Computed values

Task: estimate the PBEsol result for NiZnGe in F-43m (compare: mixture).
Answer: band gap calculated with the PBEsol functional 0.00 eV

Task: estimate the r²SCAN result for monoclinic Cu2Na2O7Si2 in C2 (remark: the magnetic order is undecided).
Answer: magnetization M 0.15 Bohr magnetons per atom

Q: What does PBE give for orthorhombic GaMoO7V in Ama2?
A: The mean atomic volume is 18.2 Å3/atom.

Q: What does r²SCAN give for triclinic F4IKO in P1?
A: The E_form is -1.85 eV/atom.

Task: estimate the r²SCAN result for rhombohedral Li5Pt2 in R-3m.
Answer: mean atomic volume 13.7 Å3/atom

Task: estimate the HSE06 result for monoclinic Ge2Li4N6Sr3 in C2/m.
Answer: calculated smallest direct band-gap energy E_g,dir 3.35 eV

Task: estimate the r²SCAN result for orthorhombic AgF3 in C2221 (spin polarisation off).
Answer: mean atomic volume 14.0 Å3/atom

Q: What does r²SCAN give for CaGeSi3 in P63mc?
A: The mean atomic volume is 21.6 Å3/atom.

Q: What does r²SCAN give for trigonal Ge2SrZn2 in P-3m1?
A: The E_form is -0.24 eV/atom.

Q: What does r²SCAN give for tetragonal As2EuRh2 in I4/mmm?
A: The magnetization M is 0.00 Bohr magnetons per atom.

Q: What does r²SCAN disordered spins, mean field give for rhombohedral Co17Th2 in R-3m (transition: Curie)?
A: The mean-field Curie temperature from disordered local moments is 1926 K.

Q: What does r²SCAN+rVV10 give for Te2S7 in C2?
A: The mean atomic volume is 26.9 Å3/atom.

Q: What does r²SCAN give for PdSn2 in Fm-3m?
A: The magnetization M is 0.00 Bohr magnetons per atom.

Q: What does r²SCAN+rVV10 give for orthorhombic INO3 in Pnma?
A: The magnetization M is 0.00 Bohr magnetons per atom.

Q: What does the Wannier-Mott model (on r²SCAN's masses and permittivity) give for tetragonal BaFLiSe in P4/nmm?
A: The exciton binding energy in the hydrogenic Wannier model is 0.342 eV and the exciton radius in the hydrogenic Wannier-Mott model is 5.4 angstrom.

Q: What does r²SCAN give for K2MgSnO4 in I-4?
A: The compression modulus is 51 GPa.

Task: estimate the r²SCAN+rVV10 result for monoclinic Li2S4SiZn in Pc.
Answer: mean atomic volume 19.2 Å3/atom

Task: estimate the r²SCAN+rVV10 result for orthorhombic AsFe4KTe3 in Amm2.
Answer: density ρ 4.97 g/cm^3, E_hull (compound itself excluded from the hull) 50 meV atom⁻¹ and E_coh 3.74 eV/atom

Q: What does r²SCAN+U give for trigonal Cr2CuLiO4 in P-3m1?
A: The calculated electronic band gap is 2.43 eV.

Task: estimate the r²SCAN result for cubic AlOsPdSc in F-43m.
Answer: E_form -0.69 eV/atom

Task: estimate the HSE06 result for trigonal CuSe2Y in P3m1.
Answer: calculated electronic band gap 1.96 eV

Q: What does r²SCAN give for cubic Cs2F6GaNa in Fm-3m?
A: The E_form is -3.07 eV/atom.

Q: What does an optimally tuned hybrid (PBE-based) give for monoclinic Li2O4ScY in P2/c?
A: The tuned amount of Fock exchange in the short range is 27.6 % and the spread Ω of the Wannier function used in the optimal tuning is 1.19 Å².

Task: estimate the r²SCAN+U result for rhombohedral F3LiNi in R3c.
Answer: magnetization M 0.00 Bohr magnetons per atom

Task: estimate the r²SCAN result for monoclinic CaLa2O6Zr in P21/c.
Answer: magnetization M 0.00 Bohr magnetons per atom

Task: estimate the r²SCAN+rVV10 result for orthorhombic Br2Cl2CuRb2 in Cmce (remark: the magnetic order is undecided).
Answer: magnetization M 0.00 Bohr magnetons per atom

Q: What does r²SCAN give for cubic Ba2H6Hg in Fm-3m?
A: The density ρ is 5.82 g/cm^3 and the E_coh is 2.33 eV/atom.

Task: estimate the r²SCAN result for LuPd2Bi in Fm-3m.
Answer: density ρ 12.51 g/cm^3, E_hull (compound itself excluded from the hull) 108 meV atom⁻¹, E_coh 4.43 eV/atom and total DOS at the Fermi energy 0.23 per eV per atom

Q: What does PBE give for Co2AlSi2 in P-3m1?
A: The mean atomic volume is 12.4 Å3/atom.

Task: estimate the AFQMC on cohesion (against r²SCAN) result for tetragonal F2HNa in I4/mcm.
Answer: AFQMC correction to E_coh 0.00 eV/atom

Task: estimate the r²SCAN result for orthorhombic GeNiYb in Pnma.
Answer: density ρ 9.81 g/cm^3, E_hull (compound itself excluded from the hull) -35 meV atom⁻¹, E_coh 4.22 eV/atom and total DOS at the Fermi energy 1.08 per eV per atom

Q: What does r²SCAN+U give for CoFe4GaO8 in P21?
A: The highest magnetic moment on any atom is 3.98 Bohr magnetons, the volume magnetization μ_0M is 0.94 T and the lowest energy among non-FM spin configurations, referenced to FM is -125 meV per magnetic atom.